{"compound": "KB₆ (potassium hexaboride)", "space_group": "Pm3̄m, #221", "method": "r2SCAN", "a [Å]": 4.211, "density [g cm⁻³]": 2.312, "average distance from each atom to its closest neighbor [Å]": 1.880, "observed": "a = 4.232 Å (CaB6 type, 300 K, X-ray diffraction), density = 2.28 g/cm³ (cubic)"}
{"compound": "SiC", "space_group": "P-4m2", "system": "-1% biaxial strain in the (001) plane", "method": "r2SCAN", "a [Å]": 2.897, "lattice parameter c [Å]": 9.942, "density [g cm⁻³]": 3.193, "average distance from each atom to its closest neighbor [Å]": 1.792, "distance from carbon to the closest atom in its first coordination shell [Å]": 1.694, "longest C bond length in the first coordination shell [Å]": 1.858, "observed": "unstrained SiC (moissanite (hexagonal), P63mc): density = 3.2 g/cm³"}